| Crystal | Symmetry | Case | Functional | Remark | Result |
|---|---|---|---|---|---|
| HfZrO4 (HZO) | P2_1 | Ce_Zr, atomically ordered alloy | DD-RSH-CAM | not checked against measurements | zero-phonon line energy E_ZPL for capture of a hole by the defect with charge -1 4.21 eV; lattice relaxation energy for hole capture by the -1 charge state 1.18 eV; average vibrational quantum for hole capture by a center of charge -1 75 meV; lower bound on the electron–phonon coupling strength (Huang–Rhys S) for hole capture at defect charge -1 15.6; classical hole capture barrier (q = -1) 1.96 eV; emission peak energy for radiative hole capture in charge state -1 3.04 eV |
| cuprite (cuprous oxide) | - | Sn_Cu | r2SCAN with HSE06 band edges | - | zero-phonon line energy E_ZPL for capture of a hole by the defect with charge 0 1.49 eV; lattice relaxation energy for hole capture by the 0 charge state 0.09 eV; full width at half maximum of the emission band at room temperature for hole capture at charge 0 0.16 eV |
| wurtzite cadmium sulfide | P6_3mc | N_S | r2SCAN+rVV10 with HSE06 band edges | this method missed its lab check on levels | zero-phonon line (ZPL) for electron capture at q = 0 1.59 eV; reorganization energy for electron capture by the q = 0 defect 0.19 eV; emission linewidth at room temperature for electron capture by the 0 charge state 0.23 eV |
| zinc blende boron nitride | - | C_N | DD-RSH-CAM | a charge may not be stable; a lower state may be missing; this method missed its lab check on levels | zero-phonon line (ZPL) for electron capture at q = 0 5.05 eV; reorganization energy for electron capture by the q = 0 defect 0.77 eV; mean energy of the phonons coupled to electron capture by a center of charge 0 138 meV; lower-bound estimate of the Huang–Rhys parameter S for electron trapping in charge state 0 5.6; classical activation energy for non-radiative electron capture by a centre of charge 0 5.95 eV; vertical emission energy for radiative electron capture by the 0 state 4.28 eV |
| tetragonal PbTiO3 | P4mm | Mo on Ti's site | HSE | - | zero-phonon line (ZPL) for electron capture at q = +2 1.60 eV; reorganization energy for electron capture by the q = +2 defect 0.84 eV; mean energy of the phonons coupled to electron capture by a center of charge +2 79 meV; lower-bound estimate of the Huang–Rhys parameter S for electron trapping in charge state +2 10.6; classical activation energy for non-radiative electron capture by a centre of charge +2 0.17 eV; vertical emission energy for radiative electron capture by the +2 state 0.77 eV |
| anatase titanium dioxide | I4_1/amd | Ir_Ti | r2SCAN with HSE06 band edges | - | zero-phonon line (ZPL) for electron capture at q = +2 1.90 eV; reorganization energy for electron capture by the q = +2 defect 0.61 eV; mean energy of the phonons coupled to electron capture by a center of charge +2 75 meV; lower-bound estimate of the Huang–Rhys parameter S for electron trapping in charge state +2 8.1; classical activation energy for non-radiative electron capture by a centre of charge +2 0.68 eV; emission linewidth at room temperature for electron capture by the +2 charge state 0.53 eV |
| C | Fd-3m | Pb on C's site | DD-RSH-CAM | not converged with the cell's size | zero-phonon line (ZPL) for electron capture at q = +1 5.11 eV; reorganization energy for electron capture by the q = +1 defect 0.19 eV; mean energy of the phonons coupled to electron capture by a center of charge +1 145 meV; lower-bound estimate of the Huang–Rhys parameter S for electron trapping in charge state +1 1.3; classical activation energy for non-radiative electron capture by a centre of charge +1 31.86 eV; vertical emission energy for radiative electron capture by the +1 state 4.92 eV |
| α-gallium oxide | R-3c | Fe_Ga | DD-RSH-CAM | a charge may not be stable; this method missed its lab check on levels | zero-phonon line (ZPL) for electron capture at q = +1 4.63 eV; reorganization energy for electron capture by the q = +1 defect 1.54 eV; mean energy of the phonons coupled to electron capture by a center of charge +1 52 meV; lower-bound estimate of the Huang–Rhys parameter S for electron trapping in charge state +1 29.7; classical activation energy for non-radiative electron capture by a centre of charge +1 1.56 eV; vertical emission energy for radiative electron capture by the +1 state 3.10 eV |
| 2H-MoS2 | P63/mmc | Cu on Mo's site | r2SCAN+rVV10 with HSE06 band edges | this method missed its lab check on levels | zero-phonon line (ZPL) for electron capture at q = 0 0.95 eV; reorganization energy for electron capture by the q = 0 defect 0.03 eV; emission linewidth at room temperature for electron capture by the 0 charge state 0.10 eV |
| rutile germanium dioxide | P4_2/mnm | As_O | DD-RSH-CAM | this method missed its lab check on levels | zero-phonon line energy E_ZPL for capture of a hole by the defect with charge -1 4.54 eV; lattice relaxation energy for hole capture by the -1 charge state 1.04 eV; average vibrational quantum for hole capture by a center of charge -1 65 meV; lower bound on the electron–phonon coupling strength (Huang–Rhys S) for hole capture at defect charge -1 16.1; classical hole capture barrier (q = -1) 2.94 eV; emission peak energy for radiative hole capture in charge state -1 3.50 eV |
| InAl7N8 | Cm | interstitial Ti, an ordered alloy | HSE | a lower state may be missing; this method missed its lab check on levels | zero-phonon line (ZPL) for electron capture at q = +3 2.35 eV; reorganization energy for electron capture by the q = +3 defect 0.81 eV; mean energy of the phonons coupled to electron capture by a center of charge +3 87 meV; lower-bound estimate of the Huang–Rhys parameter S for electron trapping in charge state +3 9.4; classical activation energy for non-radiative electron capture by a centre of charge +3 0.73 eV; vertical emission energy for radiative electron capture by the +3 state 1.54 eV |
| ferroelectric lithium niobate | R3c | Ga_Li | DD-RSH-CAM | - | zero-phonon line energy E_ZPL for capture of a hole by the defect with charge +1 5.17 eV; lattice relaxation energy for hole capture by the +1 charge state 0.85 eV; average vibrational quantum for hole capture by a center of charge +1 94 meV; lower bound on the electron–phonon coupling strength (Huang–Rhys S) for hole capture at defect charge +1 9.1; classical hole capture barrier (q = +1) 5.48 eV; emission peak energy for radiative hole capture in charge state +1 4.32 eV |